the rhenium molybdenum oxide ReMoO6 (space group P4/mmm, tetragonal) was studied in DFT (LDA), where its energy relative to the ordered P4212 structure equals -5.167 meV per atom.